AuSb2 [Pnnm] by AM05 => electronic density of states near the Fermi level (within about 0.4 eV) 0.417 states/eV per atom
SrYPt2Zn [F222] by AM05 => electronic density of states near the Fermi level (within about 0.4 eV) 0.492 states/eV per atom
Ta6C5 [C2/m, no. 12], (001) plane strained biaxially by -1% by PBEsol => electronic density of states near the Fermi level (within about 0.4 eV) 0.314 states/eV per atom, elastic strain energy 3.949 meV per atom, mean in-plane normal stress in the tension-positive convention -5.526 GPa
WV3S6Te2 [P3m1] by PBEsol+SOC => electronic density of states near the Fermi level (within about 0.4 eV) 0.446 states/eV per atom, largest local spin magnetic moment μ_spin 0.788 μB, maximum magnitude of the site-projected orbital moment 0.003 μB